First-principles data

| Crystal | Space group | Case | Functional | Remark | Result |
|---|---|---|---|---|---|
| h-boron nitride | P63/mmc | Si(B) defect, total spin moment of 0 μB in the +1 charge state and 1 μB in the 0 charge state | DD-r2SCAN | from an extrapolated curve; such values missed their lab check | relaxation energy in charge state 0, from the equilibrium geometry of charge state +1 2.60 eV |
| transformation of surface-bound Cp into surface-bound CHCHCHCHCH on Cu(111) | - | - | harmonic transition-state theory on optB88-vdW//rev-vdW-DF2 | the same calculation in rev-vdW-DF2 missed its lab check on barriers | 200 °C forward rate constant, log10(k/s⁻¹) -8.3; 300 °C forward rate constant, log10(k/s⁻¹) -4.7; 400 °C forward rate constant, log10(k/s⁻¹) -2.2; log10(k_rev/s⁻¹) at 300 °C 9.1 |
| 1T-hafnium disulfide | P-3m1 | Re(Hf) defect | r2SCAN+rVV10 | - | minimum Re–S interatomic distance in charge state +2 2.23 Å; Re displacement from the ideal lattice site, charge state +2 0.36 Å; minimum Re–S interatomic distance in charge state +1 2.36 Å; Re displacement from the ideal lattice site, charge state +1 0.13 Å; minimum Re–S interatomic distance in charge state 0 2.46 Å; Re displacement from the ideal lattice site, charge state 0 0.01 Å |
| OSG network (SiCOH) of composition Si30C10O55H30 with a third as many CH3 groups as silicon atoms | - | reaction Si-CH3 + H2S → Si-SH + CH4 of one molecule with one Si-CH3 bond, single site chosen for a low-energy transition state: bond length 1.84 Å, Si under attack with 3 O and 1 C neighbors, departing C with 3 H and 1 Si neighbors and angles to the bond of 111°, 111° and 111° | PBE0-D3(BJ) on r2SCAN+rVV10 geometries | barely checked against measurements; the glass is a bond-switching model; probably about 0.2 eV too low, to judge by coupled cluster on molecules | saddle-point energy (isolated molecule + pristine glass taken as zero) 2.11 eV; ΔE‡ relative to the molecule's lowest minimum beside the bond 2.52 eV |
| GaAl3P4 | P-43m | Bi on Ga's site, an ordered alloy, in the growth that favours it most, with chemical potentials relative to the elements of 0 eV for Bi and -1.05 eV for Ga | r2SCAN with HSE06 band edges | the defect may not keep this charge in a larger cell; not checked against measurements | formation energy at the VBM for charge state -1 4.40 eV |
| amorphous multicomponent oxide with In, Ga and Zn cations in a mole ratio of 1:1:4 | - | Zn atom (neighbours O at 1.95, 1.96 and 2.00 Å; H at 1.58 Å; nearest metal Zn at 2.81 Å; 1.58 Å from the defect) at an O vacancy with one H 4.2 Å away (charge -1; as H on metal; the missing O was bonded to 4 Zn; the metals nearest to the vacant site are Zn at 1.5 Å, Zn at 1.7 Å, In at 2.1 Å, Zn at 2.7 Å and Zn at 3.3 Å) | r²SCAN | not checked against measurements; a learned potential made the glass; it may ionize in a larger cell; metals trap two of the electrons, and in HSE06 such forms are almost never as stable as charge +1; without the cell's charged background, about 0.2 eV higher per unit of positive charge; with the core hole its sign may differ | Zn 1s binding energy shift without final-state effects, relative to the Zn average in the defect-free film 0.31 eV; initial-state Zn 1s core-level binding energy shift relative to the same atom in the defect-free structure 0.46 eV |
| reaction Ni(iPr-amd)2* → Ni(CH3CH(CH3)NC(CH3)NC(CH3)CH3)(iPr-amd)* + H* on Al/Ni-terminated NiAl(110) precovered with 21.9 Ni per nm² | - | 1.64 nm² cell, iPr-amd: N,N'-diisopropylacetamidinate | rev-vdW-DF2 | this method missed its lab check on clean surfaces' barriers; the program warned about an electronic state | activation barrier relative to the adsorbed reactant 1.15 eV; apparent activation energy relative to the gas-phase reactant -3.42 eV |
| H-terminated Si(111) (one H per surface Si) after addition of 3.5 HCl per nm² | - | recoil ejection of Cl from the surface, kick along the outward normal to the Cl atom, which has 1 Cl-Si bond to the surface and is outermost, 1.15 nm² cell at 0 K, one trajectory after a recoil of 4.271 eV, the departing fragment being the kicked atoms with any ligands that hung on them, less any that have broken away | r2SCAN molecular dynamics | - | m_sph of the departing fragment at t = 10.65 fs 0.00 Bohr magnetons; m_sph of the departing fragment at t = 23.34 fs 0.00 Bohr magnetons; m_sph of the departing fragment at t = 38.74 fs 0.00 Bohr magnetons; m_sph of the departing fragment at t = 71.74 fs 0.00 Bohr magnetons; m_sph of the departing fragment at t = 124.54 fs 0.08 Bohr magnetons; m_sph of the departing fragment at t = 210.34 fs 0.08 Bohr magnetons |
| sphalerite (zinc sulfide) | - | Sc(Zn) defect, using elemental reference phases for the atomic chemical potentials | HSE06 | a hybrid suits this metal reservoir poorly; not checked against measurements | defect formation enthalpy with the Fermi energy at midgap -1.78 eV; thermodynamically stable charge state at EF = E_VBM + Eg/2 1 e; formation energy at the VBM for charge state +1 -3.47 eV; formation energy at the VBM for charge state 0 -0.42 eV |
| w-aluminum nitride | - | B(Al)-V(N) pair, total spin moment of 0 μB in the +3 charge state and 1 μB in the +2 charge state | HISS + one-dimensional multiphonon theory with HSE06 coupling | the repulsion is overstated; such values missed their lab check badly, and real capture can be far faster | direct multiphonon hole capture cross-section at 300 K, charge state +2 5.2e-22 cm² |
| hexagonal pentatitanium trisilicide | P63/mcm | interstitial B diffusion, slowest diffusion direction, parallel to the (001) plane | PBEsol + harmonic transition-state theory on rescaled r2SCAN geometries and vibrations | not checked against measurements | log10 diffusivity (m²/s, T = 100 °C) -49.3; log10 diffusivity (m²/s, T = 400 °C) -29.4; log10 diffusivity (m²/s, T = 800 °C) -20.3; Arrhenius activation energy Ea of diffusion at 400 °C 3.29 eV; common logarithm of the diffusion frequency factor D₀ in m²/s at 400 °C -4.8 |
| amorphous GeS2 | - | one triplet O2 molecule, at one cell's bottleneck, centred 2.62 Å from the nearest atom of the undisturbed glass, closest contact O to S 2.84 Å, at the transition state | r2SCAN+rVV10 | a learned potential made the glass; the search can miss sites where the gas takes an electron or reacts; the top is approximate, as no saddle converged | highest harmonic frequency of the guest (host atoms fixed) 1570 1/cm; 2nd highest guest harmonic frequency in the frozen-host approximation 160 1/cm; 3rd largest harmonic wavenumber of the guest species with the host immobilized 150 1/cm; ω_harm of the guest (4th highest mode, fixed host) 130 1/cm; ω_harm of the guest (5th highest mode, fixed host) 110 1/cm |